Calculated properties

## TiCl4 adsorbed on bare Ir(111), coverage 0.98 per nm², intact
vdW-DF2 results
minimum Ti-Ir distance between adsorbate Ti and surface Ir: 2.42 Å